HSE06@PBE gives a sheet of SnGeS2 (+1.5% uniaxial strain in its plane, at right angles to a shortest lattice vector, other dimensions held) an ionization energy of 5.17 eV.

PBE0@PBE predicts that an atomically thin sheet of Bi2Te3 has an ionization energy of 5.95 eV.

LDA gives a sheet of CdF2 (+1% biaxial strain in its plane) an ionization energy of 8.79 eV.

PBE0@PBE predicts that an atomically thin sheet of BiSbSe3 (+0.75% in-plane biaxial strain) (remark: doubtful) has an ionization energy of 6.34 eV.

revPBE+D3(BJ) predicts that an atomically thin sheet of ordered Bi2Se1.5Te1.5 has an ionization energy of 5.56 eV.

HSE06@PBE predicts that an atomically thin sheet of MoS5SeW2 (uniaxial Δa/a0 = +1% at fixed transverse dimensions, with a the shortest lattice vector) (remark: doubtful) has an ionization energy of 5.97 eV.

r²SCAN gives an atomically thin sheet of ordered InSe0.5S0.5 (remark: doubtful) an ionization energy of 6.47 eV.

PBE gives an atomically thin sheet of F8SnTi (+2% in-plane biaxial strain) an ionization energy of 10.70 eV.

RPBE predicts that an atomically thin sheet of ordered BiSbSe0.5Te2.5 (uniaxial Δa/a0 = +3%, with a the shortest lattice vector) has an ionization energy of 5.15 eV.

HSE06@PBE gives a sheet of SnPbSSe (+2.25% biaxial strain in its plane) (remark: doubtful) an ionization energy of 4.01 eV.

r²SCAN gives an atomically thin sheet of ordered Zr0.5Ti0.5PCl (+2% in-plane biaxial strain) (remark: doubtful) an ionization energy of 5.84 eV.

PBE gives an atomically thin sheet of ordered WS1.5Se0.5 (uniaxial Δa/a0 = +1%, with a the shortest lattice vector) (remark: doubtful) an ionization energy of 5.36 eV.

PBE gives an atomically thin sheet of AsSSbTe2 (+2% in-plane biaxial strain) an ionization energy of 5.10 eV.

HSE06@PBE predicts that an atomically thin sheet of SSeSn (uniaxially strained in-plane by -1.5%, normal to a shortest lattice vector) (remark: doubtful) has an ionization energy of 6.76 eV.

r²SCAN predicts that an atomically thin sheet of InSbTe3 (remark: doubtful) has an ionization energy of 4.92 eV.

PBE gives an atomically thin sheet of GeS (with the lattice vectors of GeSe) an ionization energy of 5.25 eV.